RPBE gives diffusion of the pair of substitutional Mo and a vacancy on Al sites along the (112)[1-10] symmetric tilt grain boundary in θ-CuAl2 (remark: not checked against measurements; the defect's lowest form includes an antisite, and might come apart) a segregation energy from the same defect in bulk CuAl2 (negative if bound) of -1.09 eV.